Calculated properties

PET-MAD-S 1.6 (machine-learned potential) gives AuCuSn2 (space group P-3m1) a shear modulus (Hill average) of 27.61 GPa, a Young's modulus (Hill average) of 74.51 GPa, an elastic constant C11 of 111.1 GPa, an elastic constant C12 of 71.70 GPa, an elastic constant C13 of 56.22 GPa and an elastic constant C33 of 154.3 GPa.

HSE06 hybrid DFT predicts that rocksalt PbSe (space group Fm-3m) has a calculated band gap of 0.84 eV. When it is measured, the band gap is 0.26 eV (halite, 298 K).

DFT (PBE) gives the (110) face of MnKCsH6 (space group F-43m) (6.0 Å thick film) a magnetic moment of 0.33 μB/atom.

DFT (PBE) gives hafnium on the scandium site in RuScP (space group P-62m) (dopant: Hf, 16.7%) a density of states within about 0.4 eV of the Fermi level of 0.412 states/eV per atom.

PBE+D3(BJ) predicts that a neutral Hf interstitial in Hf2SSe2Te (space group P3m1) (24-atom cell) has a density of states within about 0.4 eV of the Fermi level of 0.320 states/eV per atom.

DFT (PBEsol) gives the (110) surface of η-AuSn4 (space group Ccce) (5.7 Å film) (remark: doubtful) a density of states within about 0.2 eV of the Fermi level of 0.454 states/eV per atom.

DFT-LDA gives MgGaInO4 (space group R3m) a volume of 11.3 Å³/atom.

DFT (PBE) gives a freestanding sheet of Zr4S4Te3Se (remark: doubtful) an electron affinity of 4.88 eV.

DFT (PBE) predicts that a neutral magnesium monovacancy (site 2 of 3) in CdMg5O6 (space group C2/m) (simulation box of 36 atoms) has a net spin moment of the cell of 2 μB and a largest spin moment on one atom of 0.170 μB.

rev-vdW-DF2 predicts that a freestanding sheet of 2H-MoTe2 (2-layer stack) has a cleavage energy of 0.38 J/m2.

DFT (PBE) gives TiV2HfO8 (space group Cmm2) a density of 5.728 g/cm³, a mean distance to the nearest neighbour of 1.902 Å, a lattice constant a of 6.545 Å, a lattice constant b of 6.668 Å, a lattice constant c of 6.062 Å and a mean distance from V to its 6 nearest neighbours of 1.961 Å.

PET-OMAD-S (machine-learned potential) gives the (311) surface of SrB6 (space group Pm-3m) (6.3 Å film) a surface energy of 2.30 J/m2.